Calculated properties

DFT (PBEsol) gives an AgGaSr2(010) slab (Amm2, #38) (thickness t = 4.5 Å) an E_vac − E_F of 2.34 eV.

HSE06 hybrid DFT gives neutral antisite Ge on the Ir sublattice (GeIr) (site 1 of 3) in Ge3Ir4La2Zn (P-4m2, #115) (30-atom simulation cell, with respect to the elemental phases) (remark: doubtful: it includes the strain energy of another functional's geometry) an E_form of 2.00 eV.

DFT (PBEsol) gives Ir on the Co site (IrCo) (site 3 of 3) in Co5Mn3Ni2 (P4/mmm, #123) (dopant: Ir, 20%) (remark: not the ground state; doubtful) a unit cell dimension a of 2.511 Å, a unit-cell edge length c of 17.30 Å, an average distance from the dopant site to its 12 nearest neighbors of 2.549 Å and a volumetric strain based on volume per atom of 5.474 %.

r2SCAN meta-GGA gives Al8Ni3PtRu4 (I4/mmm, #139) an average volume per atom of 12.8 Å³ per atom.

r2SCAN meta-GGA gives a N5Zr4(100) slab (I4/m, #87) (thickness t = 3.6 Å) a mean NN distance of 2.043 Å, a slab thickness between the outermost nuclei of 3.124 Å and a shortest interatomic distance of 1.944 Å.

TM predicts that Ge4NiPt4Ru (Amm2, #38) has an electronic density of states near the Fermi level (within about 0.4 eV) of 0.475 states/eV per atom.

HSE06 hybrid DFT gives As substituting for O in delafossite CuAlO2 (R-3m) (1 in 14) (remark: doubtful: it includes the strain energy of another functional's geometry) an energy of substitution of 8.67 eV.

HSE06 hybrid DFT predicts that GePdS (Pca2_1, #29) has a calculated maximum bandgap in the neighbourhood of the Fermi energy of 0.525 eV and a calculated energy gap between occupied and unoccupied states of 0.525 eV.

DFT (PBEsol) predicts that Pd on the Pt site (Pd_Pt) in InPtV6 (Pm-3, #200) (sublattice concentration 1/4) has an electronic density of states near the Fermi level (within about 0.4 eV) of 1.267 states/eV per atom.

HSE06 hybrid DFT gives a (110) film of PdNi4 (about 8 Å thick ({210} on the underlying cubic axes)) (remark: doubtful) an E_vac − E_F of 4.13 eV.

DFT (PBEsol) predicts that Fe on the Pd site (Fe_Pd) in A15 PdV3 (dopant: Fe, 25%) has an electronic density of states near the Fermi level (within about 0.4 eV) of 1.160 states/eV per atom.

r2SCAN+SOC predicts that W substituting for Al in Pt3Al (I4/mcm) (1 in 8) has an electronic density of states near the Fermi level (within about 0.4 eV) of 0.465 states/eV per atom.

DFT (PBEsol) gives the (110) surface of Cr2FeAl (F-43m) (4.0 Å film) (remark: doubtful) a mean NN distance of 2.275 Å, a slab thickness between the outermost nuclei of 2.617 Å and a shortest interatomic distance of 2.194 Å.

DFT (PBEsol) predicts that BiGaSr4 (C2/c, #15) has an average volume per atom of 38.7 Å³ per atom.

r2SCAN meta-GGA gives a CN2Nb3(10-10) slab (P-62m, #189) (thickness t = 8.9 Å) a surface formation energy of 2.82 J m⁻².

PBEsol0 gives LaS4Tl2Y (P2/m, #10) a calculated maximum bandgap in the neighbourhood of the Fermi energy of 2.789 eV and a calculated energy gap between occupied and unoccupied states of 2.789 eV.